Formula; Symmetry; Method; Result
Hf3FeC; #63; r2SCAN; "mean atoms-in-molecules (AIM) charge on Hf 1.33 e; mean atoms-in-molecules (AIM) charge on Fe -1.75 e; mean atoms-in-molecules (AIM) charge on C -2.24 e"
BaCa2Ag; Cmcm; r2SCAN; "mean atoms-in-molecules (AIM) charge on Ba 0.84 e; mean atoms-in-molecules (AIM) charge on Ca 0.76 e; mean atoms-in-molecules (AIM) charge on Ag -2.36 e"
Sc2FeGe2; #55; r2SCAN; "mean atoms-in-molecules (AIM) charge on Sc 1.48 e; mean atoms-in-molecules (AIM) charge on Fe -0.30 e; mean atoms-in-molecules (AIM) charge on Ge -1.34 e"
MgZn6Ga12; R-3; r2SCAN; "mean atoms-in-molecules (AIM) charge on Mg 1.55 e; mean atoms-in-molecules (AIM) charge on Zn 0.01 e; mean atoms-in-molecules (AIM) charge on Ga -0.13 e"
La2ScMg; #99; r2SCAN; "mean atoms-in-molecules (AIM) charge on La 0.19 e; mean atoms-in-molecules (AIM) charge on Sc 0.34 e; mean atoms-in-molecules (AIM) charge on Mg -0.72 e"
Tl4SClF; #11; r2SCAN+rVV10; "mean atoms-in-molecules (AIM) charge on Tl 0.64 e; mean atoms-in-molecules (AIM) charge on S -1.02 e; mean atoms-in-molecules (AIM) charge on Cl -0.74 e; mean atoms-in-molecules (AIM) charge on F -0.79 e"
ZnV3O(PO4)3; #11; r2SCAN+U; "mean atoms-in-molecules (AIM) charge on Zn 1.46 e; mean atoms-in-molecules (AIM) charge on V 2.02 e; mean atoms-in-molecules (AIM) charge on P 3.88 e; mean atoms-in-molecules (AIM) charge on O -1.48 e"
Ag2CdIBr3; #1; r2SCAN+rVV10; "mean atoms-in-molecules (AIM) charge on Ag 0.44 e; mean atoms-in-molecules (AIM) charge on Cd 0.97 e; mean atoms-in-molecules (AIM) charge on I -0.33 e; mean atoms-in-molecules (AIM) charge on Br -0.50 e"
PuCoC2; #38; r2SCAN; "mean atoms-in-molecules (AIM) charge on Pu 1.64 e; mean atoms-in-molecules (AIM) charge on Co 0.23 e; mean atoms-in-molecules (AIM) charge on C -0.93 e"
C14H10Cl2O2; P-1; r2SCAN+rVV10; "mean atoms-in-molecules (AIM) charge on C 0.07 e; mean atoms-in-molecules (AIM) charge on H 0.18 e; mean atoms-in-molecules (AIM) charge on O -1.13 e; mean atoms-in-molecules (AIM) charge on Cl -0.25 e"
La2Cu2O5; #84; r2SCAN+U; "mean atoms-in-molecules (AIM) charge on La 2.13 e; mean atoms-in-molecules (AIM) charge on Cu 1.03 e; mean atoms-in-molecules (AIM) charge on O -1.26 e"
RbCmSe2; #166; r2SCAN+rVV10; "mean atoms-in-molecules (AIM) charge on Rb 0.79 e; Bader partial charge averaged over Cm sites 1.79 e; mean atoms-in-molecules (AIM) charge on Se -1.29 e"